First-principles data

Compound & Case & Theory & Work of adhesion to Pd(001) by r2SCAN [J/m²] \\
\hline
spinel Co2O4Zn & partner: Pd(001) & DFT-r2SCAN & 1.68 \\